formula & symmetry & system & theory & remark & result \\
\hline
*BH₃ → *BH₂ + *H on Ru(0001) predosed with fluorine to 11.8 atoms nm⁻² & - & A = 1.02 nm² & harmonic transition-state theory on optB88-vdW//rev-vdW-DF2 & the same calculation in rev-vdW-DF2 missed its lab check on clean surfaces' barriers; the barrier may be too high, as the path starts above the reactants' lowest state & log10 of the forward rate constant in s⁻¹ (200 °C) 2.5; log10 of the forward rate constant in s⁻¹ (300 °C) 4.5; log10 of the forward rate constant in s⁻¹ (400 °C) 5.9; log10 of the backward rate constant in s⁻¹ (300 °C, per site at unit coverages) 8.0 \\
gaseous SiI(NMe2)3⁺ & - & doublet, cation of: tris(dimethylamino)iodosilane & ωB97X-D3(BJ) & - & Hirshfeld charge on the Si atom 0.42 e; Hirshfeld charge on the I atom 0.04 e; least positive Hirshfeld charge on one dimethylamido ligand 0.04 e; most positive Hirshfeld charge on one dimethylamido ligand 0.25 e; Hirshfeld spin population on the Si atom 0.01; Hirshfeld spin population on the I atom 0.00 \\
Ta/N co-doped o-Hf₀.₅Zr₀.₅O₂ (nonpolar Pbcn, Ta on 3.12% of cation sites, N on 1.56% of anion sites) & - & unstressed, disorder represented by a single Zr₁₆Hf₁₅TaO₆₃N quasirandom cell & r²SCAN & not checked against measurements & shortest edge of the pseudocubic cell 4.943 Å; middle edge of the pseudocubic cell 5.223 Å; longest edge of the pseudocubic cell 5.732 Å \\
Al₂Ti intermetallic & Cmmm, no. 65 & Al interstitial (Alᵢ), with b the longer of the a and b axes & RPBE + defect scattering theory & not checked against measurements; a host atom left its site as it relaxed; another form has nearly the same energy & residual resistivity in the dilute limit (averaged over directions) 16.9 μΩ cm per at.% \\
gas-phase dissociative electron attachment e⁻ + GeH2MeCl → GeH2Me⁻ + Cl & - & - & r2SCAN-D4//ωB97X-D3(BJ) & not checked against measurements & thermochemical threshold energy at 0 K 2.85 eV \\
hydroxylated (101) surface of α-cristobalite SiO₂, 4.9 OH nm⁻², all single silanols & - & reaction O-H* + Zr(NMe2)4 → O-Zr(NMe2)3* + HNMe2 (first ligand exchange), surface supercell of 1.63 nm² & r2SCAN+rVV10 & not checked against measurements & adsorption energy before reaction (negative if bound) -1.12 eV; reaction energy (from the separated reactants to the separated products) -1.69 eV; reaction energy (from the separated reactants to the separated products, at the best site found) -1.90 eV; reaction energy (from the separated reactants to the adsorbed products, before desorption) -2.63 eV; desorption energy of the gaseous product 0.94 eV \\
CH₂ on an initially clean (100) surface of TiN & - & molecular adsorbate, areal density 0.86 nm⁻² & RPBE & the same calculation in r2SCAN+rVV10 missed its lab check & adsorption energy (negative if bound) -2.68 eV \\
tetragonal (P42/nmc) Hf0.5Zr0.5O2 with Sc on 12.5% of the cation sites and compensating vacancies on 3.12% of the O sites & - & clamped to the polar phase's (001) plane at -2% biaxial strain, in its own lowest orientation, one quasi-random Hf14Zr14Sc4O62 cell & LDA & not checked against measurements & shortest edge of the pseudocubic cell 4.906 Å; middle edge of the pseudocubic cell 5.039 Å; longest edge of the pseudocubic cell 5.082 Å \\
gas-phase reaction NbMeF4 → NbF4 + Me & - & - & PBE0-D3(BJ) & not checked against measurements & bond dissociation enthalpy at 298 K 225.9 kJ/mol; reaction entropy at 298 K and 1 bar 152 J/(mol K) \\
Σ65 (970)[001] symmetric tilt grain boundary in bcc W & - & - & r²SCAN & - & shortest W-W distance 2.48 Å \\
wurtzite AlN with 16.7% Mg and 16.7% Zr on the cation sublattice & - & (0001) film, ε_xx = ε_yy = -2%, single SQS cell (Al₃₂Mg₈Zr₈N₄₈) & r2SCAN+rVV10 & - & effective coordination number of N 3.8; mean bond length of N 1.927 Å \\
Ni2B & I4/mcm & (101) top surface, current along [11-1], single crystal with fully diffuse surfaces & r2SCAN + a Boltzmann size-effect model & not checked against measurements; its bulk resistivity comes from a calculation that missed its lab check & square-wire resistivity at 295 K (5 nm wide) 28.4 μΩ cm; square-wire resistivity at 295 K (10 nm wide) 18.3 μΩ cm; square-wire resistivity at 295 K (20 nm wide) 13.2 μΩ cm \\